First-principles data

* La2OSeF2 [R-3m], O vacancy: r2SCAN with HSE06 band edges (remark: further charges may be stable) trap level E_t − E_v (+2/+1) 2.02 eV, trap depth E_c − E_t (+2/+1) 1.75 eV, trap level E_t − E_v (+1/0) 3.00 eV, trap depth E_c − E_t (+1/0) 0.76 eV, trap level E_t − E_v (0/-1) 3.04 eV, trap depth E_c − E_t (0/-1) 0.72 eV
* Mg2HgTe3 [Cc], Te on Hg's site: HSE06 hybrid DFT (remark: further charges may be stable) trap level E_t − E_v (+2/+1) 0.34 eV, trap depth E_c − E_t (+2/+1) 1.73 eV, trap level E_t − E_v (+1/0) 0.59 eV, trap depth E_c − E_t (+1/0) 1.49 eV, trap level E_t − E_v (0/-2) 1.58 eV, trap depth E_c − E_t (0/-2) 0.49 eV
* BiPS4 [Ibca], H interstitial: HSE06 hybrid DFT trap level E_t − E_v (+1/-1) 2.12 eV, trap depth E_c − E_t (+1/-1) 0.17 eV
* Ag2ZnSiS4 [Pc], Ag vacancy, 2a (0, 0.15, 0): DD-RSH-CAM (remark: further charges may be stable) trap level E_t − E_v (+1/-1) 0.38 eV, trap depth E_c − E_t (+1/-1) 3.16 eV
* ordered MgSe0.5S0.5 [P3m1], Se vacancy: DD-RSH-CAM trap level E_t − E_v (+2/+1) 2.75 eV, trap depth E_c − E_t (+2/+1) 2.07 eV, trap level E_t − E_v (+1/0) 2.87 eV, trap depth E_c − E_t (+1/0) 1.96 eV, trap level E_t − E_v (0/-1) 4.64 eV, trap depth E_c − E_t (0/-1) 0.18 eV
* α-quartz SiO2 [P3221], Hf on Si's site next to interstitial Li: r2SCAN meta-GGA (remark: the host may rearrange around Hf_Si–Li_i(-1)) trap level E_t − E_v (+1/-1) 5.35 eV
* AgInTe2 [I-42d], substitutional Mg on the In site: r2SCAN+rVV10 with HSE06 band edges trap level E_t − E_v (0/-1) 0.03 eV, trap depth E_c − E_t (0/-1) 0.96 eV
* monoclinic ZrO2, Zr vacancy adjacent to substitutional Ge on the Zr site: r2SCAN meta-GGA (remark: the host may rearrange around Ge_Zr–v_Zr(-2); Ge_Zr–v_Zr(-4) may not be converged) trap level E_t − E_v (-2/-4) 1.41 eV
* BaAl4O7 [Pnma], substitutional C on the O site, Wyckoff position 8d at (0.19, 0.53, 0.15): HSE06 hybrid DFT trap level E_t − E_v (+4/+2) 2.88 eV, trap depth E_c − E_t (+4/+2) 3.15 eV, trap level E_t − E_v (-1/-2) 4.12 eV, trap depth E_c − E_t (-1/-2) 1.91 eV
* TiSnO4 [I41md], substitutional Sb on the Sn site: DD-RSH-CAM trap level E_t − E_v (+1/0) 3.46 eV, trap depth E_c − E_t (+1/0) 1.09 eV
* TmOI [P4/nmm], I self-interstitial: r2SCAN+rVV10 with HSE06 band edges (remark: further charges may be stable; 4f levels left out) trap level E_t − E_v (+1/-1) 2.76 eV, trap depth E_c − E_t (+1/-1) 1.51 eV
* ordered Mg0.2Cd0.8Se [I-4], substitutional In on the Cd site: DD-RSH-CAM trap level E_t − E_v (+1/0) 2.49 eV, trap depth E_c − E_t (+1/0) 0.02 eV
* YPSe3S [P-1], S vacancy: HSE06 hybrid DFT (remark: further charges may be stable) trap level E_t − E_v (+1/0) 0.73 eV, trap depth E_c − E_t (+1/0) 1.42 eV
* Sr2CrN3 [P-1], substitutional C on the N site, crystallographic site 2i, (x, y, z) = (0.31, 0.92, 0.49): r2SCAN with HSE06 band edges trap level E_t − E_v (+1/0) 0.47 eV, trap depth E_c − E_t (+1/0) 1.48 eV, trap level E_t − E_v (0/-1) 1.34 eV, trap depth E_c − E_t (0/-1) 0.61 eV
* Ag2SnTeSe2 [Cmc21], F on Te's site: r2SCAN+rVV10 with HSE06 band edges trap level E_t − E_v (+1/-1) 0.24 eV, trap depth E_c − E_t (+1/-1) 0.50 eV
* BaSi4O9 [P-6c2], substitutional K on the Ba site: DD-RSH-CAM (remark: further charges may be stable) trap level E_t − E_v (+1/0) 1.59 eV, trap depth E_c − E_t (+1/0) 6.91 eV, trap level E_t − E_v (0/-1) 2.16 eV, trap depth E_c − E_t (0/-1) 6.34 eV
* YScSe3 [C2/m], substitutional Br on the Se site, crystallographic site 4i, (x, y, z) = (0.25, 0, 0.74): HSE06 hybrid DFT trap level E_t − E_v (+1/0) 1.43 eV, trap depth E_c − E_t (+1/0) 0.01 eV
* Hf3SnO8 [P2], substitutional Al on the Sn site: r2SCAN with HSE06 band edges trap level E_t − E_v (0/-1) 1.45 eV, trap depth E_c − E_t (0/-1) 4.06 eV
* PdGeSeS2 [C2/m], Ge vacancy: HSE06 hybrid DFT (remark: further charges may be stable) trap level E_t − E_v (+2/0) 0.74 eV, trap depth E_c − E_t (+2/0) 1.30 eV, trap level E_t − E_v (0/-1) 1.23 eV, trap depth E_c − E_t (0/-1) 0.81 eV, trap level E_t − E_v (-1/-2) 1.27 eV, trap depth E_c − E_t (-1/-2) 0.77 eV
* Cu2O [Pn-3m], F on O's site: r2SCAN with HSE06 band edges trap level E_t − E_v (0/-1) 1.03 eV, trap depth E_c − E_t (0/-1) 1.00 eV
* LaBiO4 [C2/c], Sn on Bi's site: r2SCAN with HSE06 band edges (remark: further charges may be stable) trap level E_t − E_v (+3/0) 1.00 eV, trap depth E_c − E_t (+3/0) 1.45 eV, trap level E_t − E_v (0/-1) 1.17 eV, trap depth E_c − E_t (0/-1) 1.29 eV
* ZnSO4 [Pnma], O self-interstitial: r2SCAN with HSE06 band edges (remark: By its imaginary polar vibration the perfect crystal would distort at 0 K, and these numbers are for the undistorted form) trap level E_t − E_v (+2/+1) 0.97 eV, trap depth E_c − E_t (+2/+1) 5.27 eV, trap level E_t − E_v (+1/0) 1.42 eV, trap depth E_c − E_t (+1/0) 4.81 eV, trap level E_t − E_v (0/-2) 3.39 eV, trap depth E_c − E_t (0/-2) 2.85 eV
* cubic SrTiO3, substitutional Ni on the Sr site: r2SCAN with HSE06 band edges (remark: The perfect crystal gains by a distortion that a defect or a carrier set off in another calculation, so it is probably unstable at 0 K, and these numbers are for the undistorted form) trap level E_t − E_v (+2/+1) 0.65 eV, trap depth E_c − E_t (+2/+1) 2.69 eV, trap level E_t − E_v (+1/0) 1.60 eV, trap depth E_c − E_t (+1/0) 1.74 eV, trap level E_t − E_v (0/-1) 2.83 eV, trap depth E_c − E_t (0/-1) 0.50 eV
* Cu2BeSnSe4 [I-4], Cu on the Be site: HSE06 hybrid DFT trap level E_t − E_v (0/-1) 0.41 eV, trap depth E_c − E_t (0/-1) 0.79 eV